First-principles data

At the HSE level, O-for-N substitution near the SiO₂/Si₃N₄ interface (0.5 Å into the amorphous Si3N4 from interface 2, at a site bonded to 3 Si) (remark: one site in one model; this method missed its lab check) shows a +1/0 CTL referenced to the VBM of amorphous Si₃N₄ of 2.19 eV, a CTL (+1/0) depth below the a-Si₃N₄ CBM of 2.26 eV, a +1/0 CTL referenced to the VBM of amorphous SiO₂ of 4.52 eV, a CTL (+1/0) depth below the a-SiO₂ CBM of 2.96 eV, a 0/-1 CTL referenced to the VBM of amorphous Si₃N₄ of 2.65 eV and a CTL (0/-1) depth below the a-Si₃N₄ CBM of 1.79 eV.